- monoclinic rubidium chromium iodide RbCrI$_{3}$ (C2/m), (100) facet, 13.6 Å thick layer: r²SCAN+rVV10 (remark: doubtful: it includes the strain energy of another functional's geometry) surface energy 0.20 J/m²